HSE gives Ga incorporated on the Zn sublattice neighboring N incorporated on the O sublattice in wurtzite zinc monoxide (P63mc, no. 186) a transition level ε(+/0) measured from the VBM of 0.56 eV and a transition level ε(+/0) measured down from the CBM of 1.97 eV.
r2SCAN+rVV10 with HSE06 band edges predicts that N on Se's site in BaAg2SnSeS3 (P1) has a transition level ε(0/-) measured from the VBM of 0.04 eV and a transition level ε(0/-) measured down from the CBM of 1.17 eV.